| Compound | Space group | Method | Result |
|---|---|---|---|
| Ni3Fe13 | P4/mmm, tetragonal | DFT (PBE) | D(E) averaged from about 0.4 eV below to about 0.4 eV above E_F 0.992 states/eV per atom; spin polarisation of the electronic states near the Fermi level -37.68 %; highest spin moment of any atom 2.627 μ_B |
| Al2GaP3 | P-3m1, trigonal | DFT (PBE) | D(E) averaged from about 0.4 eV below to about 0.4 eV above E_F 0.363 states/eV per atom |